PBE0-D3(BJ)//ωB97X-D3(BJ) gives the gas-phase oxidative addition of H2 to Ir(CH2CHCH2)(CO)3 to form IrH2(CH2CHCH2)(CO)3 (remark: the same calculation in ωB97M-V missed its lab check on transition metals' reaction enthalpies) a ΔH_rxn at 298 K of -7.6 kJ mol⁻¹. r2SCAN on HSE06 geometries predicts that an Ag(Zn)-N(O) pair in wurtzite zinc(II) oxide (P63mc) (charge +2, spin 1, about Cs symmetry, nucleus: Ag with 1 N at 2.13 Å and 2 O at 2.25 Å, part of the defect, 2.13 Å from the atom with the most spin) has a Voronoi spin population of the atom of 0.159 electrons. DFT (r2SCAN) gives a B(Si)-C(Si) pair in 3C-silicon carbide (3C polytype, charge +1, Cs symmetry, local vibrational mode: the 2nd highest of 6, mostly of atoms other than the defect's C and B, in a phonon gap) (remark: the structure may be metastable in r2SCAN) a fractional contribution to the mode's kinetic energy from one C neighbor 1.63 Å from the defect C (top contributor of 2 such neighbors) of 0.33, a fraction of the mode's kinetic energy on a C atom 1.63 Å from the defect C (smaller fraction of 2 such atoms) of 0.32 and a fractional contribution of the defect's carbon atom to the kinetic energy of the mode of 0.03. hybrid DFT (HSE06) predicts that potassium on the zinc site in zinc blende ZnS (remark: not checked against measurements) has a max. stable charge state q of 1 e and a lowest stable charge state of -1 e. RPBE//rev-vdW-DF2 predicts that a CH3O overlayer on the Al/Cu-terminated η2-CuAl(001) surface, indexed with b < c < a (supercell area of 1.23 nm²) (remark: not checked against measurements; the surface itself rearranges; may be far too high, as forms that rebuild the surface were set aside) has a mean energy of formation per adspecies at a surface density of 8.9 nm⁻², relative to CH4(g), H2O(g) and H2(g) of 0.75 eV and a mean energy of formation per adspecies at a surface density of 9.7 nm⁻², relative to CH4(g), H2O(g) and H2(g) of 0.95 eV. ωB97X-D3(BJ) predicts that the exchange reaction RuCl4(g) + GeH4(g) → RuHCl3(g) + GeH3Cl(g) has a r_Ge–Cl (new bond in product 2) of 2.15 Å, a Ge-Cl Mayer BO (bond formed, product 2) of 1.01 and a Hirshfeld atomic charge of Ge in the second reaction product of 0.33 e. harmonic transition-state theory on rev-vdW-DF2 gives the reaction Ti(N(CH3)2)2Cl2* → Ti(N(CH3)2)Cl2* + N(CH3)2* on Si-terminated C54-TiSi2(111) precovered with 7.3 CH3 per nm² (supercell area of 1.36 nm²) (remark: this method missed its lab check on clean surfaces' barriers; the surface itself rearranges; the layer rearranges into a lower form than its reference; an adsorbed state may be short-lived; the layer has a lower arrangement that the search missed; counts from the reactant's rearranged layer; the top may be too high, as its layer is in a higher form than the reactant's; may include a further rebuilding of the surface; a lower path, on which other bonds change too, may exist; may be too fast, as any rise to the separated fragments isn't counted) a 200 °C forward rate constant, log10(k/s⁻¹) of -25.2, a 300 °C forward rate constant, log10(k/s⁻¹) of -19.2 and a 400 °C forward rate constant, log10(k/s⁻¹) of -14.9. DFT (r2SCAN) predicts that interstitial H in amorphous In-Si-Zn oxide (In:Si:Zn = 3:1:2) (charge +1, as a hydroxyl whose O is bonded to In at 2.08 Å, In at 2.19 Å, with the next O 1.62 Å from H) (remark: a learned potential made the glass; this method's wavenumbers just missed their lab check) has an O-H stretching frequency in the harmonic approximation of 3055 cm⁻¹, an O-H bond length of 0.997 Å and a H Bader charge of 0.62 e. rev-vdW-DF2 predicts that gaseous PtCCl2O, the monomer of Pt2(CO)2Cl4 (from the crystal structure (P42/m, Z = 2, primitive cell)) has an electric dipole moment of 0.54 D and a lowest harmonic vibrational frequency of 40 cm⁻¹. r2SCAN+rVV10 gives the reaction Sn(dmae)* + F* + Hdmae(g) → Sn(dmae)2* + HF(g) (dmae = 2-dimethylaminoethoxide) at a top Sn atom (originally bonded to 6 F) on SnF4(001) slab (1.65 nm² supercell) (remark: not checked against measurements) a ΔE_uptake of the ligand of 0.03 eV. r2SCAN+rVV10 predicts that polar orthorhombic (Pca21) Hf0.25Zr0.75O2 with Sc on 12.5% of the cation sites and compensating vacancies on 3.12% of the O sites (stress-free, one quasi-random Zr21Hf7Sc4O62 cell, single domain, axis 1 the long one and 3 along the polarization as counted from fluorite) (remark: not checked against measurements) has a stiffness coefficient C11 of 309 GPa, a stiffness coefficient C22 of 391 GPa, a stiffness coefficient C33 of 402 GPa, a stiffness coefficient C23 of 134 GPa, a stiffness coefficient C13 of 100 GPa and a stiffness coefficient C12 of 142 GPa. rev-vdW-DF2 gives the reaction RuO(cymene)* → RuO* + cymene* on Ru(10-15) (cymene: p-cymene) (remark: this method missed its lab check; a bond is so stretched that an adsorbate may be little more than its pieces) an activation energy (Ea) relative to the adsorbed reactant state of 0.15 eV. DFT (r2SCAN) gives an O atom (bonded to 4 In; 3.65 Å from the defect) at an O vacancy (charge 0; the missing O was bonded to 2 In and 2 Ga; nearest metals Ga at 1.6 Å, In at 2.1 Å, Ga at 2.2 Å, In at 2.4 Å and Ga at 3.4 Å) in amorphous In-Ga mixed oxide with a molar In-to-Ga ratio of 2:1 (remark: not checked against measurements; a learned potential made the glass; the structure isn't a minimum in HSE06; with the core hole its sign may differ) an initial-state O 1s core-level binding energy shift relative to the O average in the defect-free film of 0.26 eV and an initial-state O 1s core-level binding energy shift relative to the same atom in the defect-free structure of -0.10 eV. DFT (r2SCAN) predicts that an In atom (bonded to 4 O; 2.59 Å from the defect) at interstitial H (charge -1; as a hydroxyl; nearest metals Ga at 2.3 Å, In at 2.6 Å, In at 2.7 Å, Ga at 2.7 Å and Ga at 2.7 Å) in amorphous In-Ga mixed oxide with a molar In-to-Ga ratio of 1:1 (remark: such values missed their lab check, which had only other elements; a learned potential made the glass; metals trap two of the electrons, and in HSE06 such forms are almost never as stable as charge +1; includes a lasting rearrangement of the glass) has a ¹¹⁵In C_Q of -176 MHz and an electric-field-gradient (EFG) asymmetry η of 0.57. r2SCAN+rVV10//rev-vdW-DF2 gives the reaction Sc(acac)3(g) + SiH2Cl2(g) → ScSi(s) + 9/4 CH3C(O)CHCCH2(g) + 15/4 CO(g) + 15/4 H2(g) + 2 HCl(g) (acac: acetylacetonate) (remark: this method missed its lab check, putting depositions too far uphill) a ΔE_elec of reaction of 17.61 eV, a free energy change of the reaction at 200 °C, 1 bar of each gas of 9.33 eV, a free energy change of the reaction at 300 °C, 1 bar of each gas of 7.87 eV and a free energy change of the reaction at 400 °C, 1 bar of each gas of 6.42 eV. DFT (r2SCAN) gives interstitial H near the Al2O3/Ge(001) interface (2.2 Å into the Ge from interface 2, the lower (001) face of Ge against Al2O3, bonded to 1 O at charge +1, bonded to 1 Ge at charge -1) (remark: one site in one model; a metastable level in HSE06; the same calculation in HSE06 missed its lab check) a thermodynamic transition level ε(0/-1) relative to the Ge valence band maximum of 0.16 eV. hybrid DFT (HSE06) predicts that a near-interfacial O_i defect in the SiO2-on-4H-SiC(11-20) structure (site in a-SiO2 at 0.8 Å from interface no. 1, coordinated by 2 Si in the +1 state and by 2 Si in the -2 state) (remark: one site in one model; its rebonding leaves an atom further out short of a bond; the defect moves or rebonds away from this site; not converged with the cell's size; its depth differs with its charge; this method missed its lab check) has a defect level (-1/-2) above EV of 4H-SiC of 1.66 eV, a depth of the -1/-2 charge transition level below the conduction band edge of 4H-SiC of 1.48 eV, a thermodynamic charge-state transition energy (-1/-2) measured from the valence band top of amorphous SiO2 of 3.96 eV and an EC − Et (-1/-2, a-SiO2) of 3.51 eV. r2SCAN with half a core hole predicts that an O atom (neighbours Ga at 1.86 Å (which has 5 O), Ga at 1.86 Å (5 O), Ga at 2.05 Å (6 O)) in amorphous In-Ga-Zn-O (In:Ga:Zn = 1:3:2) (undefected host, quenched structure no. 5, broadening width 1 eV, energies corrected to reproduce the experimental peak in ZnO) (remark: not checked against measurements; a learned potential made the glass) has an O K-edge absorption cross section at the 1st of 2 peaks of 1.09 Mb and an O K-edge XAS intensity at the top of peak 2 of 2 (as a cross section) of 1.13 Mb. HSE06 on r2SCAN geometries gives an O atom (neighbours Zn at 1.95 Å (which has 4 O), Zn at 2.05 Å (5 O), In at 2.14 Å (4 O), In at 2.27 Å (6 O); 1.93 Å from the defect) at an O vacancy (charge +2; the missing O was bonded to 1 In and 3 Zn; nearest metals Zn at 2.3 Å, In at 2.3 Å, Zn at 2.6 Å, Zn at 2.7 Å and Zn at 2.7 Å) in amorphous In-Zn mixed oxide with a molar In-to-Zn ratio of 1:3 (remark: such values missed their lab check; a learned potential made the glass) a ¹⁷O C_Q of -2.94 MHz and an electric-field-gradient (EFG) asymmetry η of 0.31. HSE06 on r2SCAN geometries gives an O atom (bonded to 2 Ga and 2 Zn; 3.38 Å from the defect) at interstitial H (charge +1; as a hydroxyl; nearest metals Ga at 2.4 Å, Ga at 2.8 Å, Ga at 2.8 Å, Zn at 2.8 Å and Ga at 2.9 Å) in amorphous In-Ga-Zn oxide (In:Ga:Zn = 1:2:1) (remark: such values missed their lab check; a learned potential made the glass; includes a lasting rearrangement of the glass) a ¹⁷O C_Q of 2.32 MHz. r2SCAN with a full core hole predicts that an O atom (neighbours Zn at 2.01 Å (which has 4 O), Ga at 2.02 Å (3 O), In at 2.21 Å (5 O), In at 2.21 Å (4 O); 2.51 Å from the defect) at an O vacancy (charge 0; the missing O was bonded to 2 In and 1 Ga; nearest metals Ga at 1.4 Å, In at 1.7 Å, In at 2.3 Å, Ga at 3.3 Å and Zn at 3.8 Å) in low-density a-InGaZnO4 (ρ = 4.75 g/cm³) (1 eV smearing, energy calibration from the experimental ZnO peak position) (remark: not checked against measurements; a learned potential made the glass) has an O K-edge absorption cross section at the 1st of 5 peaks of 0.88 Mb, an O K-edge XAS intensity at the top of peak 2 of 5 (as a cross section) of 0.89 Mb, an O K-edge XAS peak height (absolute cross section, 3rd of 5 peaks) of 0.56 Mb, an O K-edge NEXAFS peak height (absolute cross section, 4th of 5 peaks) of 0.41 Mb and an O K-edge NEXAFS peak height (absolute cross section, 5th of 5 peaks) of 0.42 Mb. r2SCAN+rVV10 predicts that the etch step (*O)SiF3 + HCl(g) + H2O(g) → *OH + H2O(g) + SiClF3(g) (HCl breaking the last Si-O back bond, with H2O as the proton's relay; once the site has reacted with 2 HF) on (101)-oriented α-cristobalite SiO2 with 4.9 single surface silanol groups per square nanometer (cell area 1.63 nm²) (remark: this method missed its lab check on barriers; a higher saddle may lie on the way; a proton is already shared or passed in the adsorbed state; the saddle covers only a later part of the step; the saddle may be that of another motion) has an activation energy Ea with respect to the adsorbed reactant state of 1.17 eV and a largest forward energy span between any two states of the reaction profile, including desorption of 1.78 eV. RPBE//r2SCAN+rVV10 predicts that the etch step (*Si)2(*SiI)SiI + H(g) → Si-H-Si, with the radical bridging the two atoms whose bond has parted (H• breaking the Si-Si back bond) on silicon (100) surface in the 2×1 reconstruction with one iodine atom at each end of every dimer (cell area 1.18 nm²) (remark: not checked against measurements; includes the strain of a crowded layer) has an energy of the product state with respect to the non-interacting reactants of -0.91 eV. harmonic transition-state theory on optB88-vdW//rev-vdW-DF2 predicts that surface decomposition of CH3NHCH2CH2N(CH3)CH3* to CH3N(CH3)CH2CH2NCH3* + H* on the Al termination of Ni2Al3(10-11) (remark: the same calculation in rev-vdW-DF2 missed its lab check on barriers) has a 200 °C forward rate constant, log10(k/s⁻¹) of 8.4, a 300 °C forward rate constant, log10(k/s⁻¹) of 9.2, a 400 °C forward rate constant, log10(k/s⁻¹) of 9.8, a log10 of the reverse rate coefficient in s⁻¹ per surface site at 300 °C, for unit coverages of the reacting species of 0.3 and a log10 of the reactive uptake coefficient per gas-surface collision at T = 300 °C of 0.0.